Calculated properties

When a neutral vacancy on the Te sublattice (site 2 of 4) in Cd3Hg3S2Te4 [Pm] (24-atom cell, from the pure elements) is calculated with r2SCAN, the energy of formation is 1.57 eV.
We ran PBEsol on a neutral Al-on-Mg antisite defect (14-fold site) in CaMg8Al4 [C2/m] (26-atom cell, from the pure elements) and found that its energy of formation is 0.16 eV.
When a neutral vacancy on the Nb sublattice (site 1 of 2) in ordered Ta0.5Nb2.5Ir [P-4m2] (32-atom cell, from the pure elements) is calculated with PET-MAD-S 1.6 (machine-learned potential), the energy of formation is 2.78 eV.
When a neutral vacancy on the Al sublattice (next to 1 Al) in Ca5Al4 [C2/m] (36-atom cell, Al-rich) is calculated with MACE-MPA-0 (machine-learned potential), the energy of formation is 0.84 eV.